DFT results

(100) SrIr2As2 surface in I4/mmm, slab thickness = 4.0 Å; PBEsol; work function: 4.56 eV
Hf6Sb2As, (10-10) film, about 13 Å thick (on the ordered crystal's own axes); HISS; work function: 4.03 eV
(010) Sc6NiGa5 surface in Cmmm, slab thickness = 6.9 Å; BEEF-vdW (remark: doubtful: the result may have an error that comes from the set-up or the analysis); work function: 4.31 eV
(001) Ag2Zn8Ga surface in C2/m, slab thickness = 19.0 Å; PBEsol; work function: 4.24 eV
(10-10) Mg5Y surface in R32, slab thickness = 4.8 Å; vdW-DF-C09; work function: 2.94 eV
(110) Ca3Pd2As4 surface in C2/m, slab thickness = 8.1 Å; r2SCAN+SOC; work function: 3.66 eV
(101) AgSn4 surface in P4/nbm, slab thickness = 6.6 Å; r2SCAN; work function: 4.21 eV
(11-20) ZrAuCu surface in P-6m2, slab thickness = 6.7 Å; PBEsol; work function: 4.52 eV
LiPdH in P4/mmm, (110) surface, 21.4 Å film; HSE06 (remark: doubtful); work function: 3.28 eV
CuAu5Sn4, (110) slab, ~12 Å thick; HSE06; work function: 4.30 eV
HfTaN in P4/nmm, (100) surface, 8.2 Å film; vdW-DF-cx; work function: 2.94 eV
(11-20) RuNi2Cu2 surface in R-3m, slab thickness = 6.4 Å; PBEsol; work function: 4.65 eV
AuSn2Sb in R-3m, (11-20) surface, 8.4 Å film; HSE06; work function: 4.43 eV
(001) SrRhAs surface in P2_13, slab thickness = 9.7 Å; HSE06; work function: 3.49 eV
(11-20) LuCuSi surface in P6_3/mmc, slab thickness = 6.1 Å; N12; work function: 4.04 eV
(110) LiZrPtGa surface in F-43m, slab thickness = 8.9 Å; PBEsol; work function: 3.24 eV